DFT results

| formula | symmetry | case | functional | result | measured |
|---|---|---|---|---|---|
| ScInN2 | C2/m | +3% biaxial strain in the (001) plane | DFT (PBEsol) | computed direct gap Eg,dir 1.015 eV | - |
| wurtzite SiC | - | uniaxial strain ε = +0.5% along [0001] | HSE06@PBE | computed energy gap 3.19 eV | unstrained SiC (2H, P63mc): band gap = 3.3 eV (indirect) |
| InAl2P3 | P3m1 | - | GFN1-xTB (tight binding) | volume 23.1 Å^3/atom | - |
| CrGeTe2 | Pnnm | (001)-plane biaxial strain: +0.8% | BLYP | density of states within about 0.2 eV of the Fermi energy 0.244 states/eV per atom; spin polarisation near the Fermi level 99.00 %; highest spin magnetic moment among all atomic sites 3.821 μ_B | - |
| WHfTe4 | - | 2D slab | r²SCAN+rVV10 | electron work function 4.68 eV | - |
| AlB7N8 | Imm2 | - | PBE+D3(BJ) | volume 9.7 Å^3/atom | - |
| FeMn3Zn4 | P4/mmm | +1% biaxial strain in the (001) plane | DFT (PBEsol) | density of states within about 0.2 eV of the Fermi energy 0.625 states/eV per atom; spin polarisation near the Fermi level -37.75 %; highest spin magnetic moment among all atomic sites 2.739 μ_B; ΔE vs. the undeformed cell 0.850 meV/atom; average of the two in-plane principal stresses (tension taken as positive) 1.058 GPa | - |
| TiAl3N4 | P-43m | - | PET-MAD-S 1.6 (machine-learned potential) | bulk modulus B 199 GPa | - |